Calculated properties

Calculations on BaSr2TeS2 [Cc, no. 9] with MACE-MPA-0 (machine-learned potential) yield an isotropic aggregate VS of 2.377 km s⁻¹ and a Debye temperature ΘD from the average sound velocity of 243.8 K. Calculations on Mg2SiGeO6 [C2/m, no. 12] with rigid-ion Morse (force field) yield an isotropic aggregate VS of 3.998 km s⁻¹ and a Debye temperature ΘD from the average sound velocity of 641.5 K. With SevenNet-l3i5 (machine-learned potential), we obtain for SrFeOsO6 [P312, no. 149] an isotropic aggregate VS of 2.445 km s⁻¹ and a Debye temperature ΘD from the average sound velocity of 337.3 K. Calculations on ZrSc2Sn [P4/mmm] with DFT (PBEsol) yield an isotropic aggregate VS of 2.621 km s⁻¹ and a Debye temperature ΘD from the average sound velocity of 312.8 K. Calculations on Ga2AlInP3As [Cm, no. 8] with DFT (r2SCAN) yield an isotropic aggregate VS of 3.328 km s⁻¹ and a Debye temperature ΘD from the average sound velocity of 391.7 K. Calculations on Li3Al2GaO6 [Cm, no. 8] with DFT (PBEsol) yield an isotropic aggregate VS of 3.668 km s⁻¹ and a Debye temperature ΘD from the average sound velocity of 559.6 K. With GFN1-xTB (tight binding), we obtain for Al6SbPAs4 [Cm, no. 8] an isotropic aggregate VS of 2.706 km s⁻¹ and a Debye temperature ΘD from the average sound velocity of 321.4 K. Calculations on MnRuBi2P2 [Pm, no. 6] with MACE-MPA-0 (machine-learned potential) yield an isotropic aggregate VS of 1.892 km s⁻¹ and a Debye temperature ΘD from the average sound velocity of 229.3 K. With DFT (PBEsol), we obtain for Sn3Si3N8 [Cc, no. 9] an isotropic aggregate VS of 3.670 km s⁻¹ and a Debye temperature ΘD from the average sound velocity of 515.0 K. Calculations on In2BiSbO8 [Immm, no. 71] with SevenNet-0 (machine-learned potential) yield an isotropic aggregate VS of 2.819 km s⁻¹ and a Debye temperature ΘD from the average sound velocity of 395.0 K. Calculations on La4PdPt7Ag2Ga6 [I-42m] with PET-OMat-S (machine-learned potential) yield an isotropic aggregate VS of 1.399 km s⁻¹ and a Debye temperature ΘD from the average sound velocity of 173.3 K. Calculations on SrPdP [Amm2, no. 38] with DFT (PBEsol) yield an isotropic aggregate VS of 2.507 km s⁻¹ and a Debye temperature ΘD from the average sound velocity of 300.6 K. With DFT (r2SCAN), we obtain for BaCuSO [Pmmm] an isotropic aggregate VS of 1.996 km s⁻¹ and a Debye temperature ΘD from the average sound velocity of 246.3 K. Calculations on Al2B4AsP3Sb2 [Cm, no. 8] with hybrid DFT (HSE06) yield an isotropic aggregate VS of 4.423 km s⁻¹ and a Debye temperature ΘD from the average sound velocity of 565.4 K. Calculations on Nb3Mo2CrC5N [Cm, no. 8] with PET-OMat-S (machine-learned potential) (remark: not the ground state) yield an isotropic aggregate VS of 4.376 km s⁻¹ and a Debye temperature ΘD from the average sound velocity of 655.0 K. Calculations on HgZn2STeSe [Cm, no. 8] with Stillinger-Weber (force field) yield an isotropic aggregate VS of 2.054 km s⁻¹ and a Debye temperature ΘD from the average sound velocity of 234.1 K. With MACE-MPA-0+D3(BJ) (machine-learned potential), we obtain for Ca2LaInSe3S [Pm] an isotropic aggregate VS of 2.186 km s⁻¹ and a Debye temperature ΘD from the average sound velocity of 241.8 K. Calculations on Zr8Ir3Rh3Co2 [Cm, no. 8] with SevenNet-l3i5 (machine-learned potential) yield an isotropic aggregate VS of 1.566 km s⁻¹ and a Debye temperature ΘD from the average sound velocity of 201.5 K. With PET-OMAD-S (machine-learned potential), we obtain for Mg5ZrTa3 [Imm2] an isotropic aggregate VS of 2.265 km s⁻¹ and a Debye temperature ΘD from the average sound velocity of 275.2 K. Calculations on CdZn2HgSe3Te [Cm] with PET-OMAD-S (machine-learned potential) yield an isotropic aggregate VS of 1.754 km s⁻¹ and a Debye temperature ΘD from the average sound velocity of 196.2 K. Calculations on Y3BiC6N12 [R3, no. 146] with MACE-MPA-0 (machine-learned potential) yield an isotropic aggregate VS of 2.658 km s⁻¹ and a Debye temperature ΘD from the average sound velocity of 349.9 K. Calculations on Y6Rh4Zn3Au3 [Amm2, no. 38] with PET-OMAD-S (machine-learned potential) yield an isotropic aggregate VS of 1.960 km s⁻¹ and a Debye temperature ΘD from the average sound velocity of 241.9 K. Calculations on NiCu2Ru6 [Immm] with PET-OMat-S (machine-learned potential) yield an isotropic aggregate VS of 3.210 km s⁻¹ and a Debye temperature ΘD from the average sound velocity of 452.3 K. With MACE-MPA-0 (machine-learned potential), we obtain for Ni2Cu3Ag3Al2 [Pm] an isotropic aggregate VS of 2.174 km s⁻¹ and a Debye temperature ΘD from the average sound velocity of 299.7 K. With MACE-MPA-0 (machine-learned potential), we obtain for CsKNa10As4 [C2/m, no. 12] an isotropic aggregate VS of 1.893 km s⁻¹ and a Debye temperature ΘD from the average sound velocity of 197.2 K. With DFT (r2SCAN), we obtain for TiNb2SiGe5 [C2, no. 5] an isotropic aggregate VS of 4.041 km s⁻¹ and a Debye temperature ΘD from the average sound velocity of 529.1 K. With MEAM (force field), we obtain for Mn3Fe6Co2Ni4 [P-1, no. 2] an isotropic aggregate VS of 2.652 km s⁻¹ and a Debye temperature ΘD from the average sound velocity of 392.0 K. With DFT (PBEsol), we obtain for NbAu [Cmme, no. 67] an isotropic aggregate VS of 1.604 km s⁻¹ and a Debye temperature ΘD from the average sound velocity of 209.9 K. Calculations on Ga4PBiSb2 [P-42m, no. 111] with DFT (r2SCAN) yield an isotropic aggregate VS of 2.441 km s⁻¹ and a Debye temperature ΘD from the average sound velocity of 268.1 K. With SevenNet-l3i5 (machine-learned potential), we obtain for SrCa3Au2O4Cl2 [Pm, no. 6] an isotropic aggregate VS of 1.901 km s⁻¹ and a Debye temperature ΘD from the average sound velocity of 233.8 K. With GFN1-xTB (tight binding), we obtain for Zr2SeS [Pc] an isotropic aggregate VS of 2.312 km s⁻¹ and a Debye temperature ΘD from the average sound velocity of 278.2 K. With MACE-MPA-0 (machine-learned potential), we obtain for MgCd3Cu6Si2 [P3m1, no. 156] an isotropic aggregate VS of 2.457 km s⁻¹ and a Debye temperature ΘD from the average sound velocity of 332.4 K.